r2SCANh gives hexagonal In$_{2}$BP$_{3}$O$_{12}$ [P6$_{3}$/m, No. 176] a computed least direct gap of 5.89 eV, a density of 3.85 g/cm³ and an energy above competing phases of 11 meV/atom. Experimentally, In2BP3O12 (hexagonal) has a density of 3.901 g/cm³ (calculated from X-ray cell).
an optimally tuned hybrid gives rhombohedral Li$_{3}$ScO$_{3}$ [R-3, No. 148] a computed band gap of 7.77 eV.
DFT-r2SCAN predicts that KCdAs [P4/nmm] has a bulk modulus of 30 GPa.
DFT-r2SCAN predicts that TiSnO4 [Cmm2] has a volume of 11.3 Å³/atom.
Boltzmann equation in r2SCAN, with Mg's mass set to 65.4 predicts that tetragonal MgZnS$_{2}$ [P-4m2, No. 115] (temperature: 300, mass of: Mg, mass: 65.4) has a share of the lattice thermal conductivity that is tunnelling between modes at 300 K by the Boltzmann equation in r2SCAN, with one element's mass changed of 0.32 %, a share of the heat-carrying phonons' scattering that is by four-phonon collisions at 300 K by the Boltzmann equation in r2SCAN, with one element's mass changed of 16.3 %, a free path beyond which half of the heat is carried at 300 K by the Boltzmann equation in r2SCAN, with one element's mass changed of 244.6 nm, a lattice thermal conductivity along a at 300 K by the Boltzmann equation in r2SCAN, with one element's mass changed of 27.67 W/(m K), a lattice thermal conductivity along b at 300 K by the Boltzmann equation in r2SCAN, with one element's mass changed of 27.67 W/(m K) and a lattice thermal conductivity along c at 300 K by the Boltzmann equation in r2SCAN, with one element's mass changed of 24.78 W/(m K).
DFT-r2SCAN gives the (150) surface of orthorhombic FeCoB$_{3}$ [Cmcm, No. 63] a surface energy of 1.79 J/m2.
DFT-r2SCAN predicts that Mg2TiIn4 [I4/mmm] has a magnetic moment of 0.00 μB/atom.
r2SCAN+rVV10 predicts that tetragonal CuHg$_{2}$AlS$_{4}$ [I-4, No. 82] has a bulk modulus of 75 GPa.
DFT-r2SCAN predicts that Y4BiS2 [Cmcm] has a formation energy of -1.63 eV/atom.
r2SCAN+rVV10 predicts that the (11-20) surface of Cd5Se4S [P3m1] has an ionization potential of 6.08 eV.
r2SCAN+U gives kagome-staircase Mn$_{3}$V$_{2}$O$_{8}$ a density of 4.24 g/cm³ and an energy above competing phases of -18 meV/atom.
PBE0 gives tetragonal Zr$_{3}$SiO$_{8}$ [I-42m, No. 121] a volume of 10.6 Å³/atom.